r2SCAN+U run on CoRhNbO6 (space group P42nm) finished: Vzz at the Co nucleus = -1.63 ×10²¹ V/m², EFG asymmetry parameter η at the Co site = 0.29, absolute value of the nuclear quadrupole coupling constant of cobalt = 16.5 MHz, position of the highest-frequency peak in the cobalt NQR spectrum = 3.51 MHz, Vzz at the Rh nucleus = -9.19 ×10²¹ V/m², EFG asymmetry parameter η at the Rh site = 0.37